Q: What does HSE12s give for the (10-10) surface of ZrCoC in P-62m (20.6 Å film)?
A: The theoretical band-gap energy is 0.0 eV.

Task: estimate the mBEEF result for the (010) face of Cd$_{2}$HgS$_{2}$Se in Imm2 (6.3 Å thin film).
Answer: theoretical band-gap energy 1.5 eV

Q: What does optB88-vdW give for a (001) film of LaPtGa2 (about 9 Å thick (on the ordered crystal's own axes), with Sn for the outermost Ga)?
A: The theoretical band-gap energy is 0.0 eV.

Q: What does HSE give for the (100) surface of NiNbGe2 in P4/nmm (11.0 Å film)?
A: The theoretical band-gap energy is 0.0 eV.